Calculated properties

With r²SCAN, we obtain for MnRu (Pm-3m, no. 221) a volume of 13.4 Å³ per atom.
With r2SCAN+rVV10, we obtain for Li2Sr3Ge3 (Cmcm, no. 63) a volume of 25.0 Å³ per atom.